Calculated properties

zinc-blende silicon carbide, N interstitial defect (N(i)), neutral, 1 unpaired electron, 1e20 defects/cm³ / HSE06 (partly with r2SCAN force constants) + T-matrix and Boltzmann transport (remark: the same calculation in r2SCAN missed its lab check; leaves out scattering by the defect's spin or reorientation; from a small supercell, whose images affect the defect strongly) / mean phonon-defect scattering rate at 2 THz (force-constant perturbation only): 0.34 ns⁻¹ / mean phonon-defect scattering rate at 3 THz (force-constant perturbation only): 2.2 ns⁻¹ / mean phonon-defect scattering rate at 4 THz (force-constant perturbation only): 11 ns⁻¹ / mean phonon-defect scattering rate at 6 THz (force-constant perturbation only): 190 ns⁻¹ / mean phonon-defect scattering rate at 8 THz (force-constant perturbation only): 110 ns⁻¹ / mean phonon-defect scattering rate at 12 THz (force-constant perturbation only): 70 ns⁻¹